Calculated properties

| crystal | symmetry | system | method | remark | result |
|---|---|---|---|---|---|
| Si2TaTi | Pm | - | r2SCAN | - | volume 15.1 Å³/atom |
| ferroelectric LiTaO3 | R3c | - | vdW-DF-cx | doubtful | hole mass (harmonic mean over directions) 1.855 m_e |
| SiSn | Fm-3m | +1.5% biaxial strain in the (001) plane | GFN1-xTB (tight binding) | - | volume 20.2 Å³/atom |
| shandite-type Ni3S2Sn2 | R-3m | +2% biaxial strain parallel to (11-20) | PET-MAD-S 1.6 (machine-learned potential) | - | energy relative to the unstrained cell 4.784 meV/atom; mean in-plane stress, positive in tension 2.186 GPa |